Q: What does scalar-relativistic CCSD(T) give for a pair of neutral C and Cd atoms in vacuum (pair energy minus the sum of the isolated-atom energies, lowest state found) (remark: not checked against measurements)?
A: The interatomic potential at 0.15 Å is 9487.5 eV, the interatomic potential at 0.2 Å is 5578.7 eV, the interatomic potential at 0.25 Å is 3499.1 eV, the interatomic potential at 0.3 Å is 2290.7 eV, the interatomic potential at 0.35 Å is 1566.0 eV and the interatomic potential at 0.4 Å is 1115.7 eV.

Task: estimate the scalar-relativistic Hartree-Fock result for a pair of neutral Zr and Os atoms in vacuum (pair energy minus the sum of the isolated-atom energies, lowest state found) (remark: not checked against measurements; lacks spin-orbit coupling, which matters here).
Answer: interatomic potential at 1.1 Å 137.6 eV, interatomic potential at 1.2 Å 83.16 eV, interatomic potential at 1.3 Å 49.73 eV, interatomic potential at 1.4 Å 29.10 eV, interatomic potential at 1.5 Å 16.54 eV and interatomic potential at 1.6 Å 9.155 eV

Q: What does scalar-relativistic PBE0 give for a pair of neutral Se and Hf atoms in vacuum (pair energy minus the sum of the isolated-atom energies, lowest state found) (remark: not checked against measurements)?
A: The interatomic potential at 0.8 Å is 494.0 eV and the interatomic potential at 0.9 Å is 304.4 eV.

Task: estimate the scalar-relativistic Hartree-Fock result for an isolated pair of neutral P and Y atoms (lowest electronic state found, relative to the separate atoms) (remark: not checked against measurements).
Answer: interatomic potential at 1.1 Å 80.63 eV, interatomic potential at 1.2 Å 53.28 eV, interatomic potential at 1.3 Å 35.67 eV, interatomic potential at 1.4 Å 23.83 eV, interatomic potential at 1.5 Å 15.79 eV and interatomic potential at 1.6 Å 10.36 eV

Task: estimate the scalar-relativistic r2SCAN result for a pair of neutral He and As atoms in vacuum (pair energy minus the sum of the isolated-atom energies, lowest state found) (remark: not checked against measurements).
Answer: interatomic potential at 0.07 Å 8024.1 eV, interatomic potential at 0.1 Å 4704.6 eV, interatomic potential at 0.125 Å 3282.9 eV, interatomic potential at 0.15 Å 2391.3 eV, interatomic potential at 0.2 Å 1368.6 eV and interatomic potential at 0.25 Å 843.4 eV

Q: What does scalar-relativistic r2SCAN give for an isolated pair of neutral Rb and I atoms (lowest electronic state found, relative to the separate atoms) (remark: not checked against measurements)?
A: The interatomic potential at 0.3 Å is 11403.7 eV, the interatomic potential at 0.35 Å is 7810.0 eV, the interatomic potential at 0.4 Å is 5388.3 eV, the interatomic potential at 0.45 Å is 3831.0 eV, the interatomic potential at 0.5 Å is 2824.9 eV and the interatomic potential at 0.6 Å is 1647.3 eV.

Q: What does scalar-relativistic ωB97M-V give for a pair of neutral O and Ta atoms in vacuum (pair energy minus the sum of the isolated-atom energies, lowest state found) (remark: not checked against measurements; lacks spin-orbit coupling, which matters here)?
A: The interatomic potential at 1.4 Å is -3.995 eV and the interatomic potential at 1.5 Å is -6.557 eV.

Q: What does scalar-relativistic Hartree-Fock give for a pair of neutral B and Br atoms in vacuum (pair energy minus the sum of the isolated-atom energies, lowest state found) (remark: not checked against measurements)?
A: The interatomic potential at 0.4 Å is 760.2 eV, the interatomic potential at 0.45 Å is 548.9 eV, the interatomic potential at 0.5 Å is 404.5 eV, the interatomic potential at 0.6 Å is 234.4 eV, the interatomic potential at 0.7 Å is 146.1 eV and the interatomic potential at 0.8 Å is 94.44 eV.

Task: estimate the scalar-relativistic Hartree-Fock result for a pair of neutral Si and V atoms in vacuum (pair energy minus the sum of the isolated-atom energies, lowest state found) (remark: not checked against measurements).
Answer: interatomic potential at 0.45 Å 943.7 eV, interatomic potential at 0.5 Å 702.8 eV, interatomic potential at 0.6 Å 422.0 eV, interatomic potential at 0.7 Å 272.0 eV, interatomic potential at 0.8 Å 177.2 eV and interatomic potential at 0.9 Å 112.1 eV

Q: What does scalar-relativistic MP2 give for a pair of neutral Be and Rh atoms in vacuum (pair energy minus the sum of the isolated-atom energies, lowest state found) (remark: not checked against measurements)?
A: The interatomic potential at 0.125 Å is 8311.4 eV, the interatomic potential at 0.15 Å is 6014.9 eV, the interatomic potential at 0.2 Å is 3538.1 eV, the interatomic potential at 0.25 Å is 2289.8 eV, the interatomic potential at 0.3 Å is 1530.3 eV and the interatomic potential at 0.35 Å is 1043.8 eV.

Q: What does scalar-relativistic MP2 give for an isolated pair of neutral O and Rh atoms (lowest electronic state found, relative to the separate atoms) (remark: not checked against measurements)?
A: The interatomic potential at 0.3 Å is 2784.1 eV, the interatomic potential at 0.35 Å is 1892.9 eV, the interatomic potential at 0.4 Å is 1339.8 eV, the interatomic potential at 0.45 Å is 977.6 eV, the interatomic potential at 0.5 Å is 722.7 eV and the interatomic potential at 0.6 Å is 389.7 eV.

Task: estimate the scalar-relativistic ωB97M-V result for an isolated pair of neutral Co and Hg atoms (lowest electronic state found, relative to the separate atoms) (remark: not checked against measurements).
Answer: interatomic potential at 0.8 Å 454.4 eV, interatomic potential at 0.9 Å 277.4 eV, interatomic potential at 1 Å 175.7 eV, interatomic potential at 1.1 Å 113.9 eV, interatomic potential at 1.2 Å 74.87 eV and interatomic potential at 1.3 Å 49.66 eV

Q: What does scalar-relativistic LDA give for a pair of neutral Fe and Cu atoms in vacuum (pair energy minus the sum of the isolated-atom energies, lowest state found) (remark: not checked against measurements)?
A: The interatomic potential at 1.2 Å is 26.30 eV, the interatomic potential at 1.3 Å is 15.74 eV, the interatomic potential at 1.4 Å is 8.920 eV, the interatomic potential at 1.5 Å is 4.501 eV, the interatomic potential at 1.6 Å is 1.721 eV and the interatomic potential at 1.8 Å is -1.132 eV.

Task: estimate the scalar-relativistic MP2 result for a pair of neutral Ne and Mn atoms in vacuum (pair energy minus the sum of the isolated-atom energies, lowest state found) (remark: not checked against measurements).
Answer: interatomic potential at 1.5 Å 5.624 eV, interatomic potential at 1.6 Å 3.816 eV, interatomic potential at 1.8 Å 1.929 eV, interatomic potential at 2 Å 1.089 eV, interatomic potential at 2.2 Å 0.658 eV and interatomic potential at 2.4 Å 0.408 eV

Task: estimate the scalar-relativistic MP2 result for a pair of neutral Ti and Os atoms in vacuum (pair energy minus the sum of the isolated-atom energies, lowest state found) (remark: not checked against measurements; lacks spin-orbit coupling, which matters here; far from CCSD(T), as second order isn't enough).
Answer: interatomic potential at 1.3 Å 16.91 eV, interatomic potential at 1.4 Å 4.505 eV, interatomic potential at 1.5 Å -2.883 eV, interatomic potential at 1.6 Å -7.051 eV and interatomic potential at 1.8 Å -9.978 eV

Q: What does scalar-relativistic LDA give for an isolated pair of neutral Ga and Ta atoms (lowest electronic state found, relative to the separate atoms) (remark: not checked against measurements)?
A: The interatomic potential at 0.8 Å is 444.3 eV and the interatomic potential at 0.9 Å is 266.9 eV.

Task: estimate the scalar-relativistic LDA result for a pair of neutral He and Pd atoms in vacuum (pair energy minus the sum of the isolated-atom energies, lowest state found) (remark: not checked against measurements).
Answer: interatomic potential at 0.7 Å 64.07 eV, interatomic potential at 0.8 Å 37.76 eV, interatomic potential at 0.9 Å 22.31 eV, interatomic potential at 1 Å 12.98 eV, interatomic potential at 1.1 Å 7.323 eV and interatomic potential at 1.2 Å 3.931 eV

Q: What does scalar-relativistic r2SCAN give for a pair of neutral Cu and Tc atoms in vacuum (pair energy minus the sum of the isolated-atom energies, lowest state found) (remark: not checked against measurements)?
A: The interatomic potential at 0.3 Å is 7969.8 eV, the interatomic potential at 0.35 Å is 5358.4 eV, the interatomic potential at 0.4 Å is 3711.0 eV, the interatomic potential at 0.45 Å is 2646.9 eV, the interatomic potential at 0.5 Å is 1945.3 eV and the interatomic potential at 0.6 Å is 1036.3 eV.

Q: What does scalar-relativistic MP2 give for a pair of neutral K and Ti atoms in vacuum (pair energy minus the sum of the isolated-atom energies, lowest state found) (remark: not checked against measurements; less sure, as one determinant describes the pair poorly)?
A: The interatomic potential at 0.5 Å is 889.1 eV, the interatomic potential at 2 Å is 2.563 eV, the interatomic potential at 2.2 Å is 1.581 eV, the interatomic potential at 2.4 Å is 1.019 eV, the interatomic potential at 2.6 Å is 0.654 eV and the interatomic potential at 2.8 Å is 0.415 eV.

Task: estimate the scalar-relativistic CCSD(T) result for a pair of neutral Ne and W atoms in vacuum (pair energy minus the sum of the isolated-atom energies, lowest state found) (remark: not checked against measurements).
Answer: interatomic potential at 0.7 Å 329.0 eV

Task: estimate the scalar-relativistic ωB97M-V result for a pair of neutral Cu and Bi atoms in vacuum (pair energy minus the sum of the isolated-atom energies, lowest state found) (remark: not checked against measurements; lacks spin-orbit coupling, which matters here).
Answer: interatomic potential at 1.8 Å 3.600 eV, interatomic potential at 2 Å 0.032 eV and interatomic potential at 2.2 Å -1.378 eV

Task: estimate the scalar-relativistic r2SCAN result for a pair of neutral Ga and Ru atoms in vacuum (pair energy minus the sum of the isolated-atom energies, lowest state found) (remark: not checked against measurements).
Answer: interatomic potential at 0.7 Å 611.4 eV, interatomic potential at 0.8 Å 364.7 eV, interatomic potential at 0.9 Å 226.4 eV, interatomic potential at 1 Å 142.6 eV, interatomic potential at 1.1 Å 90.13 eV and interatomic potential at 1.2 Å 57.00 eV

Task: estimate the scalar-relativistic Hartree-Fock result for a pair of neutral Na and Te atoms in vacuum (pair energy minus the sum of the isolated-atom energies, lowest state found) (remark: not checked against measurements).
Answer: interatomic potential at 0.25 Å 6299.3 eV, interatomic potential at 0.3 Å 4183.9 eV, interatomic potential at 0.35 Å 2923.8 eV, interatomic potential at 0.45 Å 1502.0 eV, interatomic potential at 0.5 Å 1107.6 eV and interatomic potential at 0.6 Å 643.2 eV

Q: What does scalar-relativistic PBE0 give for a pair of neutral P and Au atoms in vacuum (pair energy minus the sum of the isolated-atom energies, lowest state found) (remark: not checked against measurements)?
A: The interatomic potential at 0.6 Å is 935.2 eV, the interatomic potential at 0.7 Å is 556.6 eV, the interatomic potential at 0.8 Å is 343.1 eV, the interatomic potential at 0.9 Å is 211.2 eV, the interatomic potential at 1 Å is 130.2 eV and the interatomic potential at 1.1 Å is 80.40 eV.